First-principles data

We ran rev-vdW-DF2 on COOH adsorbed on Ir(211) precovered with 1.6 (EtCp) per nm² (1.82 nm² cell) and found that its q_ads (Bader) is -0.42 e, its adsorption-induced work function shift Δφ is -0.12 eV and its highest harmonic vibrational frequency of the adsorbate is 3500 cm-1.
We ran r2SCAN with HSE06 band edges + a polaron self-interaction correction on Ba_{Zr} in ordered Hf0.5Zr0.5O2 in P-1, triclinic (alloy with an ordered atomic arrangement) (remark: a charge may not be stable; such peaks were too low in GaN) and found that its PL peak position for radiative electron capture by the -1 charge state is 2.30 eV.
When a •N≡Ga3 dangling bond with an added F, near the interface of Al2O3 on GaN(0001) (1.3 Å deep in GaN, interface 2, N-face (000-1) GaN/Al2O3) is calculated with DFT (r2SCAN) (remark: one site in one model; the site was built around H, so may be tight; a lower structure may be missing; the passivant doesn't stay bonded at the defect; the defect moves or rebonds away from this site; its depth differs with its charge; not checked against measurements), the F removal energy referenced to the free atom at E_F = E_v + E_g of GaN (positive if bound) is 3.59 eV.
When the (Si_{Hf} + Va_{O}) complex in zircon-type HfSiO4 (charge +2, atom: O with 2 Si at 1.66 to 1.76 Å and 1 Hf at 2.32 Å, 4.3 Å from the defect) is calculated with PBEsol ΔSCF on r2SCAN geometries (remark: such values missed their lab check), the O 1s core-level shift (CLS) referenced to the ideal bulk crystal is 1.49 eV.
When a ferroelectric Pca2_1 Hf0.5Zr0.5O2(001) film sandwiched between Ti-terminated TiN(111) electrodes under short-circuit conditions (8 cation planes thick, ordered alloy, rock-salt TiN strained to fit the film, abrupt single-domain model, polarization counted from cubic fluorite, with Pt in place of the metal of the electrode's first plane at its top interface, polarized toward the top interface, at the interface that the polarization points away from) is calculated with r2SCAN+rVV10 (remark: not checked against measurements; an electrode reconstructed), the interface distance d from the film's terminal cations to the electrode's first atomic layer is 2.82 angstrom, the electrode rumpling (first atomic layer) is 0.15 angstrom, the Bader charge summed over the near half of the electrode, per interface area is 7.10 e/nm², the mean QTAIM charge of the outermost O atoms in the film is -1.40 e and the maximum height of the film's O atoms above its outermost cation plane is 1.73 angstrom.
When the etch step (*O)3SiF + HF(g) + NH3(g) → (*O)2SiF2 + *OH + NH3(g) (HF breaking the Si-O back bond, with NH3 as the proton's relay) on amorphous SiO2 with 1.4 free OH per nm² (at the Si that starts bonded to F at 1.58, O at 1.62, O at 1.64 and O at 1.66 Å, whose 1.66 Å bond breaks, 1.45 nm² cell) is calculated with r2SCAN+rVV10 (remark: one patch of a glass that a learned potential made; one site of one small amorphous model; other bonds change too; the surface is metastable, as it has a lower form), the vacuum-aligned highest occupied level of the product slab, free of gaseous products is -7.65 eV, the slab LUMO energy vs. vacuum after reaction, with any gas-phase product removed is -1.92 eV and the outward surface dipole change per cell from before to after the step, with any gas-phase product removed is 0.02 e Å.
When the reaction N-TaCl4* + NH2 → N-TaCl3(NH2)* + Cl (ligand's substitution by a radical; following N-H* + TaCl5 → N-TaCl4* + HCl; the grafted Ta is bonded to one N of the surface) on θ-TaN(0001), with a full layer of NH in the places of the next N (0.89 nm² cell) is calculated with RPBE//r2SCAN+rVV10 (remark: not checked against measurements; its electronic state is in doubt), the adsorption energy before reaction (negative if bound) is -0.73 eV, the E(separated products) − E(separated reactants) is 0.39 eV, the pre-desorption reaction energy, from separated reactants to adsorbed products is -1.24 eV and the ΔE_des of the gaseous product is 1.62 eV.
We ran HISS on Sb_{La} in hexagonal La2O3 in P-3m1, trigonal (total spin moment of 0 μB in the +2 charge state and 1 μB in the +1 charge state, with a metastable structure in the +2 charge state) (remark: one charge is never the lowest (negative U)) and found that its ΔQ in the one-dimensional configuration coordinate diagram (+2/+1) is 4.48 amu^½ Å and its largest shift in atomic position between the relaxed +2 and +1 charge states is 0.41 angstrom.
We ran DFT (r2SCAN) on an O atom (bonded to 1 In, 1 Ga and 1 Zn; to 1 In, 1 Ga and 2 Zn without the defect; 2.94 Å from the defect) at an O vacancy holding one H (charge -1; as H on metal; the missing O was bonded to 2 Ga and 1 Zn; nearest metals Ga at 1.6 Å, Zn at 1.7 Å, Ga at 1.9 Å, Ga at 2.9 Å and Zn at 3.4 Å) in a-InGaZnO (In:Ga:Zn = 1:3:2) (remark: such values missed their lab check; a learned potential made the glass; it may ionize in a larger cell; metals trap two of the electrons, and in HSE06 such forms are almost never as stable as charge +1) and found that its oxygen-17 quadrupolar coupling C_Q is 5.62 MHz and its EFG asymmetry parameter η is 0.47.
When a Zn atom (bonded to 4 O; 3.93 Å from the defect) at an O vacancy (charge +2; the missing O was bonded to 1 Ga and 2 Zn; nearest metals Ga at 2.3 Å, Zn at 2.4 Å, Zn at 2.9 Å, Ga at 2.9 Å and Ga at 3.1 Å) in amorphous Ga-Zn oxide (Ga:Zn = 1:1) is calculated with HSE06 on r2SCAN geometries (remark: such values missed their lab check; a learned potential made the glass), the ⁶⁷Zn NMR quadrupolar coupling parameter C_Q is -32.9 MHz.
We ran DFT (r2SCAN) on the (F_{C} + Va_{C}) complex in 4H-SiC in P63mc, hexagonal (C_k–C_k site pair, M(q = +3) = 0 μ_B, M(q = +2) = 1 μ_B, with the q = +3 state metastable) (remark: such energies were too low in their lab check) and found that its vertical emission energy for radiative electron capture at charge state +3 is 1.56 eV, its optical ionization energy (vertical) for electron detrapping from charge +2 is 2.59 eV and its vertical optical transition energy for hole ionization at q = +3 is 1.05 eV.
When a free-standing 0.77 nm diameter [001] nanowire of Al3Hf in I4/mmm (D022 structure, 24 atoms per repeat, as Al18Hf6, 300 K, current along the wire) is calculated with PBEsol + non-self-consistent spin-orbit coupling on rescaled r2SCAN geometries (remark: not checked against measurements; partly reconstructed from the ideal cut; functionals differ widely on its moments; its moments gain little, and may vanish with more k-points; very sensitive to the Fermi level), the ballistic conductance G_b is 2.45 G₀, the G_ballistic/A is 0.412 ×10¹⁵ S/m², the ratio of ballistic conductance per cross-sectional area to that of the bulk is 0.875 and the (σ/τ)/(σ/τ)_bulk at equal constant τ is 0.344.
When SiH2CH3 adsorbed on Si-terminated CoSi2(111) precovered with 3.4 acac per nm² (1.49 nm² cell, acac: acetylacetonate) is calculated with rev-vdW-DF2 (remark: the surface itself rearranges; the layer has a lower arrangement that the search missed), the shortest bond from adsorbate Si to surface Si is 2.31 angstrom, the longest C–H bond in the adsorbed species is 1.10 angstrom, the intra-adsorbate C–Si bond length is 1.88 angstrom and the longest Si–H bond in the adsorbed species is 1.49 angstrom.
We ran r2SCAN+rVV10 on a bilayer of MoSSe (S-Mo-Se from the bottom) on MoSSe (Se-Mo-S from the bottom) with its upper layer shifted 5/12 of the cell's long diagonal from AbA AbA stacking (under a vertical pressure of 4 GPa, sites lettered from the bottom, anions in capitals, AbA BcB is at 1/3) (remark: not checked against measurements) and found that its energy (enthalpy) difference with respect to the AbA BcB configuration is 21.32 meV per unit cell, its vertical distance between the nearest atomic planes of adjacent layers is 2.783 angstrom and its change in electrostatic potential from the bottom vacuum to the top vacuum is -79.8 mV.
We ran DD-r2SCAN on Ca on Al's site next to Si on Al's site in wurtzite AlN in P63mc (in its lowest form at each charge) (remark: the spin is unsure; the pair may not be bound; not checked against measurements) and found that its P_min (q = +2, E_F at VBM), lowest principal value of the elastic dipole tensor P_ij (P > 0 for expansion) is 5.1 eV, its middle principal elastic dipole moment at charge +2, Fermi level at VBM (sign convention: positive expands the crystal) is 8.8 eV and its maximum eigenvalue of the elastic dipole tensor P_ij for q = +2 and E_F = E_VBM (positive = expansive) is 21.8 eV.
When an O atom (neighbours Ga at 1.82 Å (which has 4 O), Ga at 1.92 Å (5 O), Ga at 1.94 Å (4 O); 2.7 Å from the defect) at an O vacancy (charge 0; the missing O was bonded to 2 Ga and 1 Zn; nearest metals Zn at 1.5 Å, Ga at 1.6 Å, Ga at 1.8 Å, Ga at 3.1 Å and Ga at 3.3 Å) in a-GaZnO (Ga:Zn = 2:1) is calculated with r2SCAN with a full core hole (remark: such values missed their lab check; a learned potential made the glass), the O K-edge absorption onset shift relative to the same atom without the defect is -0.45 eV and the shift in the center of gravity of the O K-edge absorption relative to the same atom without the defect is 0.05 eV.
When F⁻-induced Si–Ge bond scission in the SiGe model cluster Si(GeH3)(OH)F-GeH3 in water (explicit solvation by 3 further H2O, 1 mol dm⁻³ etchant, by an associative mechanism) is calculated with r2SCAN-D4/SMD//B3LYP-D4 (remark: this method missed its lab check), the Gibbs energy change ΔG for forming the prereaction complex from the separated reactants at 25 °C is 11.0 kJ/mol, the G_rel of the 1st intermediate (adduct, T = 25 °C, referenced to separated reactants) is 0.6 kJ/mol, the Gibbs free energy of TS2 (Si–Ge bond cleavage) relative to the separated reactants at 25 °C is 23.6 kJ/mol, the free energy of intermediate 2, with the bond cleaved and a new group on the centre, relative to the isolated reactants at 25 °C is 7.4 kJ/mol, the relative Gibbs energy of the third transition state (hydrogen transfer, 25 °C, separated reactants = 0) is 2.4 kJ/mol and the ΔG(separated reactants → product complex) at 25 °C is -91.3 kJ/mol.
We ran r2SCAN ΔSCF on HSE06 geometries on a Si atom (bonded to 3 C at 1.87 to 1.90 Å; 3.2 Å from the defect's centre; 0.8 Å into the 4H-SiC from the interface at the Si face (0001) of 4H-SiC) at an O vacancy with added H (charge 0; spin moment 1 μB; 1.6 Å into the amorphous SiO2 from the interface at the Si face (0001) of 4H-SiC) in a stack of 4H-SiC with a nitrided SiO2 dielectric on its polar faces (remark: atoms' shifts narrowly missed their lab check; one small model of the interface; the mean of any spin-split line; a lower structure may be missing; the frozen core made Si's shifts 12% too large in test molecules) and found that its ΔE_B(Si 2p) relative to the mean E_B inside the 4H-SiC without the defect is -0.35 eV.
We ran HSE06 ΔSCF on r2SCAN geometries on a Zn atom (neighbours O at 1.95, 1.96, 2.02 and 2.05 Å; nearest metal Zn at 3.10 Å) in a-InZnO (In:Zn = 5:1) (defect-free, melt-quenched sample 7) (remark: not checked against measurements; a learned potential made the glass) and found that its Zn 2p binding energy relative to the average for zinc in the defect-free film is 0.01 eV.
When near-interface N_O in an a-HfO2/a-InGaZn4O7 stack (mixed Hf/Zn coordination (3 Hf, 1 Zn), 2.8 Å inside a-HfO2 from interface 2) is calculated with hybrid DFT (HSE06) (remark: one site in one model; one charge is only metastable; includes a wider rearrangement of the stack; not converged with the cell's size; this method missed its lab check; includes rebonding), the charge transition level above the a-InGaZn4O7 VBM for 0 → +1, at the fixed geometry of the initial charge state is 0.17 eV, the relaxation energy after the vertical transition from charge 0 to +1 is 2.31 eV and the ΔQ = (Σ m_i ΔR_i²)^½ between charge states +1 and 0 is 6.9 amu^½ Å.
We ran rev-vdW-DF2//r2SCAN+rVV10 on the ligand transfer F* + Sn(acac)2 → acac* + SnF(acac), which hands acac to a top Ga atom (originally bonded to 5 F) on glassy GaF3 (1.39 nm² surface cell) (remark: not checked against measurements; one site of one small amorphous model) and found that its adsorption energy before reaction (negative if bound) is -1.52 eV, its energy of reaction between the separated reactants and the separated products is -1.09 eV, its energy of the adsorbed product state with respect to the separated reactants is -1.93 eV and its energy change on desorption of the gaseous product is 0.84 eV.
When one N2 molecule in GeO2 glass (at one cell's bottleneck, in a ring of 8 Ge and 8 O atoms, centred 2.1 Å from the nearest atom of the undisturbed glass, closest contact N to O 2.56 Å) is calculated with r2SCAN on r2SCAN+rVV10 geometries (remark: not checked against measurements; a learned potential made the glass; the top is approximate, as no saddle converged), the activation energy for permeation, from the gas phase to the top of the easiest path through the glass is 0.92 eV and the overall diffusion barrier along the optimal minimum-energy path (MEP) through the glass, referenced to the lowest-energy site is 1.01 eV.
We ran r2SCAN+rVV10 on the reaction La-O + NH3 → La-NH2 + H-O of one molecule with one La-O bond in La2Hf2O7 glass (one representative site: d(La–O) = 2.55 Å, attacked La neighbors 8 O, leaving O neighbors 1 Hf + 3 La, ∠La–O–X = 101°, 111°, 115° from this bond) (remark: a learned potential made the glass; other bonds change too; the attacked bond doesn't fully break; includes a lasting rearrangement of the glass) and found that its zero-point energy correction to the reaction energy (relative to the free gas and the empty glass) is 0.07 eV.
We ran r2SCAN+rVV10 on a single Bi adatom on monolayer WS2 (unreacted with the surface) (remark: this method missed its lab check) and found that its adatom adsorption energy vs. free atom, sign chosen so that positive means bound is 0.28 eV.
We ran DFT (r2SCAN) on an In atom (bonded to 6 O; 3.81 Å from the defect) at an O vacancy (charge +2; the missing O was bonded to 2 In and 2 Zn; nearest metals Zn at 2.3 Å, In at 2.3 Å, In at 2.4 Å, Zn at 2.9 Å and Zn at 3.2 Å) in a-InGaZnO (In:Ga:Zn = 1:1:2) (remark: not checked against measurements; a learned potential made the glass; includes a lasting rearrangement of the glass; without the cell's charged background, about 0.2 eV higher per unit of positive charge; with the core hole its sign may differ) and found that its initial-state chemical shift of the In 1s binding energy from its mean in the defect-free film is 0.06 eV and its In 1s binding energy shift without final-state effects, relative to the same atom in the absence of the defect is 0.23 eV.
We ran DFT (r2SCAN) on an O atom (bonded to 1 In and 3 Zn; 3.96 Å from the defect) at an O vacancy holding one H (charge -1; as H on metal; the missing O was bonded to 1 In and 3 Zn; nearest metals Zn at 1.9 Å, Zn at 2.0 Å, Zn at 2.1 Å, In at 2.6 Å and Zn at 3.1 Å) in amorphous In-Zn oxide (In:Zn = 1:5) (remark: not checked against measurements; a learned potential made the glass; metals trap two of the electrons, and in HSE06 such forms are almost never as stable as charge +1; without the cell's charged background, about 0.2 eV higher per unit of positive charge; with the core hole its sign may differ) and found that its initial-state chemical shift of the O 1s binding energy from its mean in the defect-free film is -0.74 eV and its O 1s binding energy shift without final-state effects, relative to the same atom in the absence of the defect is -0.03 eV.
We ran rev-vdW-DF2 on the band of the antisymmetric deformation of CH3 bonded to C (4 modes per cell) at the reacting site before the step O-AlMe(OiPr)* + H2O → O-Al(OH)(OiPr)* + CH4 (earlier: AlMe2(OiPr) monomer binds at O-H and loses Me as CH4) on amorphous InGaZnO4 with 6.9 OH per nm² (1.2 nm² cell) (remark: such values missed their lab check in r2SCAN+rVV10; one small patch, and a learned potential made the glass) and found that its intensity-weighted ⟨ν̃_harm⟩ is 1442 cm-1.
We ran DFT (r2SCAN) on an O atom (bonded to 1 In, 1 Ga and 1 Zn; 3.25 Å from the defect) at interstitial H (charge -1; as H on metal; nearest metals Zn at 1.6 Å, In at 1.9 Å, Zn at 2.4 Å, Zn at 2.5 Å and Ga at 2.9 Å) in amorphous In-Ga-Zn oxide (In:Ga:Zn = 2:1:3) (remark: such values missed their lab check; a learned potential made the glass; usually not the lowest form at this charge) and found that its oxygen-17 quadrupolar coupling C_Q is 5.23 MHz and its EFG asymmetry parameter η is 0.18.
We ran r2SCAN on HSE06 geometries on the (Lu_{Hf} + Sn_{Hf}) complex in monoclinic HfO2 in P21/c, monoclinic (charge +1, spin 1, about C1 symmetry, nucleus: O with 1 Sn at 2.01 Å, 1 Hf at 2.10 Å, 1 O at 2.26 Å and 1 Lu at 2.38 Å, 2.98 Å from the atom with the most spin) and found that its ¹⁷O quadrupole coupling constant is 5.99 MHz and its integrated spin magnetization in the atom's Voronoi volume is 0.352 electrons.
When an H atom (neighbours In at 1.74 Å (which has 3 O), Zn at 1.98 Å (4 O), In at 2.34 Å (5 O); nearest O at 2.44 and 2.46 Å) at an O vacancy with one H 2.4 Å away (charge -1; as H on metal; the missing O was bonded to 2 In, 1 Ga and 1 Zn; the metals nearest to the vacant site are In at 1.5 Å, In at 1.8 Å, Zn at 2.6 Å, Ga at 2.9 Å and Zn at 3.7 Å) in amorphous In-Ga-Zn oxide (In:Ga:Zn = 5:1:3) is calculated with DFT (r2SCAN) (remark: such values missed their lab check, which had only other elements; a learned potential made the glass; it may ionize in a larger cell; metals trap two of the electrons, and in HSE06 such forms are almost never as stable as charge +1), the C_Q(²H) is 0.062 MHz and the EFG asymmetry parameter η is 0.45.
We ran DFT (r2SCAN) on an O atom (bonded to 1 In, 1 Ga and 1 Zn; 2.54 Å from the defect) at interstitial H (charge -1; as H on metal; nearest metals Zn at 1.8 Å, In at 1.8 Å, In at 2.7 Å, Zn at 3.3 Å and Zn at 3.3 Å) in a-InGaZnO (In:Ga:Zn = 3:2:1) (remark: such values missed their lab check; a learned potential made the glass; usually not the lowest form at this charge) and found that its oxygen-17 quadrupolar coupling C_Q is 5.30 MHz and its EFG asymmetry parameter η is 0.09.
When the gas-phase dissociative ionization e⁻ + Se(NH2)(NHtBu) → Se(NH2) + NHtBu⁺ (rearranged) + 2 e⁻ is calculated with CCSD(T)//ωB97X-D3(BJ) (remark: not checked against measurements), the 0 K thermochemical limit for the reaction is 7.28 eV.